## N2H4 adsorbed on Ru(0001) precovered with 1.9 acac per nm², 1.59 nm² cell, acac: acetylacetonate
optB88-vdW//rev-vdW-DF2 results
remark: the same calculation in rev-vdW-DF2 missed its lab check on clean surfaces
adsorption energy (negative values indicate binding): -2.31 eV

## surface-bound CH4 on aluminum-terminated RuAl(100)
r²SCAN+rVV10//rev-vdW-DF2 results
remark: the same calculation in rev-vdW-DF2 missed its lab check
adsorption energy (negative values indicate binding): -0.13 eV

## surface-bound Al(CH3)Cl2 on aluminum-terminated Al3Ti(110)
rev-vdW-DF2 results
remark: this method missed its lab check
adsorption energy (negative values indicate binding): -1.77 eV
formation energy referenced to solid Al and gas-phase CH4, HCl and H2: -3.30 eV

## O3 adsorbed on the hydroxylated (0001) surface of α-Al2O3, with 15.3 bridging OH groups per nm², coverage 0.73 per nm², intact
RPBE-D3//r²SCAN+rVV10 results
remark: not checked against measurements; the gap nearly closes, so it's sensitive to the cell and method
E_ads (negative for stable adsorption): -0.38 eV

## SiH4 on hydroxylated wz-ZnO(0001) with 5.6 nm⁻² bridging OH, coverage 0.92 per nm², intact
RPBE-D3//r²SCAN+rVV10 results
remark: not checked against measurements; the slab has an unscreened polarization field; at best metastable, as a reacted form is lower in r2SCAN+rVV10; a bond of the surface opens
E_ads (negative for stable adsorption): -0.76 eV

## AlMe2(OiPr) adsorbed on bare rutile TiO2(110), coverage 0.87 per nm², intact
r²SCAN+rVV10 results
remark: not checked against measurements; depends on the slab's thickness; counts from the monomer, though the vapour can be largely dimers; at best metastable, as a reacted form is lower in r2SCAN+rVV10
E_ads (negative for stable adsorption): -2.79 eV

## adsorbed SiCl4 on a bare α-MoO3 (010) surface, coverage 0.77 per nm², intact
HSE06-D3//r²SCAN+rVV10 results
remark: not checked against measurements
E_ads (negative for stable adsorption): -0.42 eV

## HCl adsorbed on Ru/Si-terminated CsCl-type RuSi(110)
optB88-vdW//rev-vdW-DF2 results
remark: the same calculation in rev-vdW-DF2 missed its lab check
adsorption energy (negative values indicate binding): -0.25 eV

## N2/fluorinated m-HfO2(-111) (18.3 F nm⁻²), coverage 0.76 per nm², intact
HSE06-D3//r²SCAN+rVV10 results
remark: not checked against measurements; the surface is metastable, as it has a lower form
E_ads (negative for stable adsorption): -0.21 eV

## BuPO3H2 adsorbed on 4H-SiC(0001), with one OH on each top Si atom, coverage 0.56 per nm², intact
rev-vdW-DF2//r²SCAN+rVV10 results
remark: not checked against measurements; an idealized termination
E_ads (negative for stable adsorption): -0.96 eV

## AlCl3/amorphous InGaZnO4 adsorption system with a bare substrate, coverage 0.86 per nm², intact
r²SCAN+rVV10 results
remark: not checked against measurements; one small patch, and a learned potential made the glass; counts from the monomer, though the vapour can be largely dimers
E_ads (negative for stable adsorption): -3.91 eV

## adsorption structure of MoF6 on bare, non-hydroxylated β-Mo2N(001), coverage 0.69 per nm², intact
r²SCAN+rVV10 results
remark: this method missed its lab check; partly dissociated, with a bond stretched by over 18%; the surface is metastable, as it has a lower form
E_ads (negative for stable adsorption): -4.58 eV